Computed values

TiV4W3 in P4/mmm was studied in r2SCAN, where its site moments (Ti) equals 0.54 μB and its site moments (V) equals 0.44 μB.
Pd3 Pt3 Rh2 in Pmmm was studied in r2SCAN, where its site moments (Rh) equals 0.94 μB.
Within r2SCAN, Fe8 Sn1 in I4/mmm is found to have a site moments (Sn) of -0.08 μB.
Eu1 Mg1 O6 Si2 in C2/c was studied in r2SCAN, where its site moments (Eu) equals 6.77 μB.
Within r2SCAN, Al4 Cu1 Pt3 Th2 in P-4m2 is found to have a site moments (Th) of 0.05 μB.
Within r2SCAN, Co1 Ga4 Ir5 in P4/mmm is found to have a site moments (Co) of 2.15 μB.
Within r²SCAN+U, Ag1 O3 Pu1 in Pnma is found to have a site moments (Pu) of 2.80 μB.
Within r2SCAN, Ba2 Sr2 Zn1 in I4/mmm is found to have a site moments (Ba) of 0.04 μB and a site moments (Zn) of 0.14 μB.
Within r2SCAN, Ag1 Cr2 S4 in Fd-3m is found to have a site moments (Ag) of -0.11 μB, a site moments (Cr) of 2.72 μB and a site moments (S) of -0.18 μB.
Ba2Eu2Bi2O in I4/mmm was studied in r²SCAN+rVV10, where its site moments (Eu) equals 6.69 μB, its site moments (Bi) equals -0.06 μB and its site moments (O) equals -0.08 μB.
Within r²SCAN+U, Ba2LaWO6 in P21/c is found to have a site moments (W) of 0.43 μB.
Within r2SCAN, FePd4Cu5 in P4/mmm is found to have a site moments (Fe) of 3.17 μB.
Ba1 Cr1 F6 Rb1 in Imma was studied in r²SCAN+U, where its site moments (Cr) equals 2.39 μB.
Within r2SCAN, Ba8 Ga2 In1 in Imm2 is found to have a site moments (In) of -0.07 μB and a site moments (Ga) of -0.18 μB.
Ba2 O6 Os1 Rb1 in P21/c was studied in r2SCAN, where its site moments (Os) equals 0.41 μB.
Within r2SCAN, Mn3Ir in P63/mmc is found to have a site moments (Ir) of 0.17 μB.